Task: estimate the PBEsol result for a Bi-on-Te substitution (Bi_{Te}) in Cu₄TiTe₄ (I4̄2m) (1/16 substitution) (remark: doubtful).
Answer: net spin magnetisation per cell 0.307 μ_B and highest spin moment of any atom 0.111 μ_B

Task: estimate the PBEsol result for a Se-on-As substitution (Se_{As}) in CrAs₂ (Pnn2) (1/24 substitution) (remark: doubtful).
Answer: net spin magnetisation per cell 0.318 μ_B and highest spin moment of any atom 2.155 μ_B

Q: What does PBEsol give for a F-on-O substitution (F_{O}) (next to 1 Hf and 2 Zr) in HfZr₂TiO₈ (C2/m) (1/24 substitution) (remark: doubtful: the cell isn't fully relaxed)?
A: The net spin magnetisation per cell is 1 μ_B and the highest spin moment of any atom is 0.237 μ_B.

Task: estimate the r2SCAN+D3(BJ) result for a neutral O interstitial (Oᵢ) in Ba₂CuWO₆ (I4/mmm) (supercell of 30 atoms).
Answer: net spin magnetisation per cell 3 μ_B and highest spin moment of any atom 0.795 μ_B

Q: What does LDA give for a neutral vacant Y site (Va_{Y}) (site 1 of 2) in Y₂Sc₃InN₆ (Pm) (supercell of 24 atoms) (remark: doubtful: the moment doesn't fit the electron count, so bands are partly filled on this k-mesh)?
A: The net spin magnetisation per cell is 0.582 μ_B and the highest spin moment of any atom is 0.145 μ_B.

Task: estimate the HSE06 result for neutral interstitial O (Oᵢ) in Fe₄PtNi₃ (Pmma) (supercell of 32 atoms).
Answer: net spin magnetisation per cell 59.4 μ_B and highest spin moment of any atom 3.325 μ_B

Task: estimate the M05 result for a neutral Al-on-Sb antisite defect (Al_{Sb}) (site 3 of 3) in InAl₅As₃Sb₃ (P3m1) (supercell of 36 atoms) (remark: doubtful: the moment doesn't fit the electron count, so bands are partly filled on this k-mesh).
Answer: net spin magnetisation per cell 1 μ_B and highest spin moment of any atom 0.096 μ_B

Q: What does PBEsol give for a neutral B vacancy in Co4B6O13 (I-43m) (46-atom cell) (remark: not the ground state)?
A: The net spin magnetisation per cell is 27 μ_B and the highest spin moment of any atom is 2.581 μ_B.

Task: estimate the BLYP result for a neutral Mn-on-Sn antisite defect (Mn_{Sn}) in ZnMn₂SnO₆ (R3) (supercell of 40 atoms).
Answer: net spin magnetisation per cell 35 μ_B and highest spin moment of any atom 4.185 μ_B

Q: What does r2SCAN give for a Li-on-Pb substitution (Li_{Pb}) in scrutinyite (PbO₂) (1/8 substitution)?
A: The net spin magnetisation per cell is 3.031 μ_B and the highest spin moment of any atom is 0.818 μ_B.

Q: What does r2SCAN+D3(BJ) give for N substituting for O (3-fold site) in LaAlGeO5 (C2/c) (1 in 20)?
A: The net spin magnetisation per cell is 1 μ_B and the highest spin moment of any atom is 0.661 μ_B.

Q: What does r2SCAN give for W substituting for Si (site 1 of 3) in HP2-SiS2 (P21/c) (1 in 12)?
A: The net spin magnetisation per cell is 2 μ_B and the highest spin moment of any atom is 1.108 μ_B.

Q: What does PBEsol give for Ni substituting for Si in epsilon-FeSi (P213) (1 in 16) (remark: doubtful: the moment doesn't fit the electron count, so bands are partly filled on this k-mesh)?
A: The net spin magnetisation per cell is 5.575 μ_B and the highest spin moment of any atom is 0.846 μ_B.

Task: estimate the PBEsol result for neutral interstitial H (Hᵢ) in PbAl₂TiO₆ (C2/c) (supercell of 40 atoms).
Answer: net spin magnetisation per cell 1 μ_B and highest spin moment of any atom 0.139 μ_B

Task: estimate the r2SCAN result for a Fe-on-Ta substitution (Fe_{Ta}) (site 2 of 2) in β-BiTaO₄ (dopant: Fe, 25%).
Answer: net spin magnetisation per cell 5 μ_B and highest spin moment of any atom 3.994 μ_B

Q: What does PBEsol give for a neutral F interstitial (Fᵢ) in elpasolite K₂NaCrF₆ (supercell of 30 atoms)?
A: The net spin magnetisation per cell is 8 μ_B and the highest spin moment of any atom is 2.473 μ_B.

Task: estimate the r2SCAN+rVV10 result for a Ta-on-Mo substitution (Ta_{Mo}) in K₃MoO₃F₃ (R3) (dopant: Ta, 25%).
Answer: net spin magnetisation per cell 1 μ_B and highest spin moment of any atom 0.333 μ_B

Task: estimate the LDA result for a Nb-on-Ge substitution (Nb_{Ge}) in GeS₂ (I4̄2d) (1/10 substitution).
Answer: net spin magnetisation per cell 1 μ_B and highest spin moment of any atom 0.482 μ_B

Task: estimate the r2SCAN result for a neutral P-on-In antisite defect (P_{In}) (site 1 of 3) in In₇GaP₈ (Fmm2) (supercell of 32 atoms).
Answer: net spin magnetisation per cell 0.000 μ_B and highest spin moment of any atom 0.000 μ_B

Q: What does r2SCAN+D3(BJ)-ATM give for Se substituting for Cl in KClF2 (R-3m) (1 in 8)?
A: The net spin magnetisation per cell is 1 μ_B and the highest spin moment of any atom is 0.358 μ_B.

Task: estimate the SCAN+rVV10 result for a Ge-on-Al substitution (Ge_{Al}) in CaAlTaO₅ (C2/c) (1/4 substitution).
Answer: net spin magnetisation per cell 0.999 μ_B and highest spin moment of any atom 0.200 μ_B

Q: What does SCAN+rVV10 give for a neutral Ti-on-Sr antisite defect (Ti_{Sr}) in tausonite (SrTiO₃) (supercell of 40 atoms) (remark: doubtful: the cell's symmetry or starting geometry may have kept it from a lower structure)?
A: The net spin magnetisation per cell is 2 μ_B and the highest spin moment of any atom is 1.694 μ_B.

Task: estimate the PBEsol+D3(BJ) result for a Cl-on-Se substitution (Cl_{Se}) (site 1 of 3) in Ga₈Se₃S₅ (P1) (1/6 substitution) (remark: doubtful: the moment doesn't fit the electron count, so bands are partly filled on this k-mesh).
Answer: net spin magnetisation per cell 0.778 μ_B and highest spin moment of any atom 0.085 μ_B

Task: estimate the TM result for a Te-on-I substitution (Te_{I}) (site 1 of 3) in CsBe₂I₅ (C2) (1/20 substitution).
Answer: net spin magnetisation per cell 1 μ_B and highest spin moment of any atom 0.419 μ_B

Task: estimate the rVV10 result for a Si-on-Pt substitution (Si_{Pt}) in CuAu-I-type PtMn (1/16 substitution).
Answer: net spin magnetisation per cell 0.000 μ_B

Task: estimate the LDA result for a neutral vacant Br site (Va_{Br}) (site 2 of 2) in NaSr₂InBr₆ (R3) (supercell of 30 atoms).
Answer: net spin magnetisation per cell 1 μ_B and highest spin moment of any atom 0.108 μ_B

Task: estimate the HLE17 result for a Pb-on-Sc substitution (Pb_{Sc}) in rhombohedral ScCuO₂ (1/13 substitution).
Answer: net spin magnetisation per cell 0.955 μ_B and highest spin moment of any atom 0.178 μ_B

Q: What does AM05 give for a Na-on-Nb substitution (Na_{Nb}) in fergusonite YNbO₄ (1/4 substitution)?
A: The net spin magnetisation per cell is 4 μ_B and the highest spin moment of any atom is 0.639 μ_B.

Task: estimate the HSE06 result for an Au-on-Zn substitution (Au_{Zn}) in CdZnSi₂As₄ (I4̄) (1/8 substitution) (remark: doubtful).
Answer: net spin magnetisation per cell 1 μ_B

Task: estimate the r2SCAN result for a Br-on-S substitution (Br_{S}) in KLiS (P6₃/mmc) (1/8 substitution) (remark: doubtful).
Answer: net spin magnetisation per cell 0.110 μ_B and highest spin moment of any atom 0.004 μ_B

Task: estimate the optPBE-vdW result for a Fe-on-Cu substitution (Fe_{Cu}) in 3R-LaCuO₂ (1/8 substitution).
Answer: net spin magnetisation per cell 3.002 μ_B and highest spin moment of any atom 2.865 μ_B

Task: estimate the AM05 result for a Sc-on-Ti substitution (Sc_{Ti}) in TiMnPtAl (F4̄3m) (1/8 substitution) (remark: doubtful: the moment doesn't fit the electron count, so bands are partly filled on this k-mesh).
Answer: net spin magnetisation per cell 0.779 μ_B and highest spin moment of any atom 0.151 μ_B